{"formula": "CsAgSe4", "sg": "P212121", "xc": "r2SCAN+rVV10", "heat of formation [eV atom⁻¹]": -0.48}
{"formula": "InPbLiO4", "sg": "Imma, No. 74", "xc": "r²SCAN", "heat of formation [eV atom⁻¹]": -1.53}
{"formula": "ScY2Tl3S6", "sg": "C2/m, No. 12", "xc": "r2SCAN+rVV10", "heat of formation [eV atom⁻¹]": -1.69}
{"formula": "La2Ru3RhGe4", "sg": "P-4m2", "xc": "r²SCAN", "heat of formation [eV atom⁻¹]": -0.81}
{"formula": "AlInTeO6", "sg": "P-31c, No. 163", "xc": "r²SCAN", "heat of formation [eV atom⁻¹]": -1.97}
{"formula": "Y4La3", "sg": "I4/mmm, No. 139", "xc": "r²SCAN", "heat of formation [eV atom⁻¹]": 0.03}
{"formula": "ZnTlAsO4", "sg": "P21, No. 4", "xc": "r²SCAN", "heat of formation [eV atom⁻¹]": -1.43}
{"formula": "Zn3Cu", "sg": "Pmmn, No. 59", "xc": "r²SCAN", "heat of formation [eV atom⁻¹]": -0.09, "observed": "Zn3Cu (phase not stated): formation enthalpy -33.5 kJ/mol (298 K)"}